Simulation summary

compound; space group; functional; result
Y2WRu5B2; P4/mbm; DFT-r2SCAN; mean interband ε2 from 800 to 2500 nm 26
C15H15FN2O3; P-1, #2; r2SCAN+rVV10; "nearest neighbours (H–N) 1.03 Å; nearest neighbours (C–H) 1.08 Å; nearest neighbours (C–O) 1.21 Å; nearest neighbours (C–F) 1.34 Å; nearest neighbours (C–N) 1.34 Å; nearest neighbours (C–C) 1.38 Å"